Computed values

crystal, theory, remark, log10 of the compensating charge density in e/cm³
"WS₂:Nb ([Nb] = 10^20.46 cm⁻³, growth temperature 775 °C, anion share 0.6)", VASP (PBEsol with hybrid band edges), an upper limit, 12
"WSe2, doped with 10^20.6 cm⁻³ Nb, grown at 1100 °C with anion share 0.6", our DFT code (r2SCAN), an upper limit, 12